Q: What does r²SCAN give for the (100) surface of YZnSbO (P4/nmm) (4.0 Å film)?
A: The electron affinity is 2.95 eV.

Q: What does TASK give for a sheet of HfW2O8 (P-3m1) (2 layers)?
A: The electron affinity is 4.65 eV.

Task: estimate the LDA result for Ba₄Br₅Sb(110) (C2/m, monoclinic) (14.2 Å thick).
Answer: electron affinity 2.90 eV

Q: What does r²SCAN+SOC give for Br₆K₂V(110) (C2/m, monoclinic) (11.7 Å thick)?
A: The electron affinity is 5.67 eV.

Q: What does r²SCAN give for N₂Te₃Y₄(010) (C2/m, monoclinic) (4.0 Å thick)?
A: The electron affinity is 3.27 eV.

Task: estimate the PBEsol result for the (010) surface of La2NiRuO6 (P21/c) (5.6 Å film) (remark: doubtful).
Answer: electron affinity 3.96 eV

Task: estimate the rev-vdW-DF2 result for an isolated sheet of H₂ILa (P3̄m1, trigonal) (2L).
Answer: electron affinity 3.98 eV

Q: What does HSE06 give for GeTe₂(001) (C2/c, monoclinic) (11.5 Å thick) (remark: doubtful: this k-mesh is coarse for a metal)?
A: The electron affinity is 4.66 eV.